{"formula": "ZrSi2C3", "sg": "Imm2, no. 44", "case": "-2.4% biaxial strain in the (100) plane", "xc": "r2SCAN", "V/N [Å³/atom]": 11.7}
{"formula": "Nb2Zn", "sg": "P4/nmm, no. 129", "xc": "MACE-MPA-0 (machine-learned potential)", "V/N [Å³/atom]": 17.3}
{"formula": "Heusler TiFe2Sn", "sg": "Fm-3m", "xc": "HISS", "theoretical energy band gap [eV]": 2.17}
{"formula": "Rb2AuCuS2", "sg": "C2/m, no. 12", "xc": "PET-OMAD-S (machine-learned potential)", "G_VRH [GPa]": 7.44, "Young's modulus (Voigt–Reuss–Hill average) [GPa]": 19.49, "Voigt-Reuss-Hill Poisson ratio ν_VRH": 0.310, "polycrystalline longitudinal sound velocity [km/s]": 2.473, "transverse sound velocity v_t of the polycrystalline aggregate [km/s]": 1.298, "Debye temperature Θ_D from the average sound velocity [K]": 137.5}